Calculated properties

Within transition-state theory on r2SCAN+rVV10, trimethylgallium adsorbed on a full inhibitor layer of aniline (bound by aniline + OH* → C6H6N* + H2O; 4.2 per nm²) on amorphous HfO2 with 6.7 OH per nm² (1.19 nm² cell) (remark: not checked against measurements; one patch of a glass that a learned potential made; with estimated vibrations) is found to have an Arrhenius parameter E_a of molecular desorption at 250 °C of 0.45 eV, a log10(A_des / s⁻¹) for molecular desorption at 250 °C of 16.1, a lg(k_des/s⁻¹), molecular desorption, T = 150 °C of 10.7, a lg(k_des/s⁻¹), molecular desorption, T = 250 °C of 11.7 and a lg(k_des/s⁻¹), molecular desorption, T = 350 °C of 12.4. (tert-butylimido)tris(dimethylamido)tantalum adsorbed on a full inhibitor layer of (dimethylamino)trimethylsilane (bound by SiMe3(NMe2) → SiC5H14N* + ½ H2; 1.9 per nm²) on bare ruthenium(0001) (1.57 nm² surface unit cell) was studied in optB88-vdW//r2SCAN+rVV10 (remark: not checked against measurements), where its energy change on adsorption of the intact molecule (negative if bound) equals -0.96 eV. The reaction [C6H6N]* + Ru(cymene)(chd) → [C6H6N]Ru(cymene)* + chd (Ru(cymene)(chd) = (1,3-cyclohexadiene)(p-cymene)ruthenium) at a full inhibitor layer of aniline (bound by aniline → C6H6N* + ½ H2; 4.5 per nm²), less one molecule per cell, on clean TiN (100) facet (1.78 nm² surface unit cell) was studied in optB88-vdW//r2SCAN+rVV10 (remark: not checked against measurements), where its overall energy change of reaction from isolated reactants to isolated products equals 1.81 eV. The reaction O-H* + HfCl4 → O-HfCl3* + HCl at a full inhibitor layer of phenol (bound by phenol + OH* → C6H5O* + H2O; 4.1 per nm²), less one molecule per cell, on a-SiO2 with an OH site density of 4.1 sites/nm² (1.45 nm² surface unit cell) was studied in ωB97M-V//r2SCAN+rVV10 (remark: not checked against measurements; one patch of a glass that a learned potential made; the slab has a lower form), where its apparent activation energy relative to the separated reactants equals 0.47 eV, its reaction barrier from the adsorbed state equals 1.16 eV, its change in transition-state energy on inhibition, inhibited minus uninhibited, most favourable site on each surface equals 1.18 eV, its E(adsorbed products) − E(separated reactants) equals -0.15 eV and its overall energy change of reaction from isolated reactants to isolated products equals -0.10 eV. Within r2SCAN+rVV10, the reaction RuCpEt(CO)2 → Ru(C5H5)Et(CO)* + CO* (RuCpEt(CO)2 = dicarbonyl(cyclopentadienyl)(ethyl)ruthenium) at a full inhibitor layer of butanethiol (bound by BuSH → C4H9S* + ½ H2; 6.1 per nm²), less one molecule per cell, on bare copper(111) (1.48 nm² surface unit cell) is found to have a TS bond length of the reacting Ru–C pair of 2.81 Å and a TS bond length of the reacting C–Cu pair of 3.29 Å. The reaction HfCp2Me2 → Hf(C5H5)2Me* + Me* (HfCp2Me2 = bis(cyclopentadienyl)dimethylhafnium) at a full inhibitor layer of butanethiol (bound by BuSH → C4H9S* + ½ H2; 6.1 per nm²), less one molecule per cell, on bare tungsten(110) (1.48 nm² surface unit cell) was studied in optB88-vdW//r2SCAN+rVV10 (remark: not checked against measurements; from a constrained structure, not a true saddle; the reference layer relaxed to a lower form), where its apparent activation energy relative to the separated reactants equals 3.73 eV and its reaction barrier from the adsorbed state equals 4.51 eV.